Computed values

When a Co interstitial defect next to substitutional Al in diamond cubic silicon (charge 0, spin 1, about C3v symmetry, nucleus: Si with 4 Si at 2.35 to 2.36 Å, 4.53 Å from the atom with the most spin, mean of 3 alike) is calculated with PBEsol on HSE06 geometries, the net spin on the atom (in its Voronoi cell) is 0.007 electrons.